Calculated properties

In2AlBP4 (Amm2, no. 38) by DFT-r2SCAN -> computed smallest direct gap 0.560 eV